First-principles data

Q: What does DFT-r2SCAN give for Pd5AuInBi (Immm)?
A: The ρ is 12.82 g/cc, the average nearest-neighbor distance is 2.870 Å, the average distance d_avg from In to the 12 nearest atoms is 2.890 Å and the average distance d_avg from Bi to the 12 nearest atoms is 2.890 Å.